Computed values

Compound & System & Functional & Remark & Result \\
\hline
Si$_4$O$_5$N$_2$ (amorphous) & reaction Si-O + HF → Si-F + H-O of one molecule with one Si-O bond, one typical bond, r = 1.61 Å, θ(Si–O–Si) = 167°, nearest neighbors of attacked Si: 2 O and 2 N, of leaving O: 2 Si & transition-state theory on r²SCAN+rVV10 & not checked against measurements; a learned potential made the glass; other bonds change too; a higher saddle may lie on the way; no tunnelling or back reaction & log₁₀(k$_0$/s⁻¹) at 25 °C, with the zero-point term absorbed into the prefactor k$_0$ 12.8; log₁₀ of the elementary-step rate constant in s⁻¹ once the molecule has reached the bond, at 400 °C 1.5; lg r at 400 °C (reaction frequency r per bond in s⁻¹, gas uptake equilibrated at 1 bar) -2.6; log₁₀(k$_0$/s⁻¹) at 400 °C, with the zero-point term absorbed into the prefactor k$_0$ 12.5; log₁₀ of the elementary-step rate constant in s⁻¹ once the molecule has reached the bond, at 900 °C 6.1; lg r at 900 °C (reaction frequency r per bond in s⁻¹, gas uptake equilibrated at 1 bar) 0.8 \\
hydrogenated amorphous SiCN with 39 atomic percent hydrogen (simulated as Si$_{36}$N$_{22}$C$_{28}$H$_{54}$) & reaction Si-H + HF → Si-F + H2 of one molecule with one Si-H bond, one representative bond, length 1.47 Å, reacting Si center with 1 H and 3 N neighbors, departing H with 1 Si & transition-state theory on r²SCAN+rVV10 & not checked against measurements; the glass is a bond-switching model; no tunnelling or back reaction & log₁₀(k$_0$/s⁻¹) at 900 °C, with the zero-point term absorbed into the prefactor k$_0$ 12.9 \\